the (10-10)-plane 180° domain wall of wz-MgSe (the zigzag inversion boundary IDB*, at +3% biaxial strain across the polar axis) was studied in r²SCAN+rVV10, where its mean bond length of Mg (inside a domain) equals 2.597 Å, its mean bond length of Mg (at the wall) equals 2.597 Å and its mean bond length of Mg (at the moving wall's transition state) equals 2.642 Å.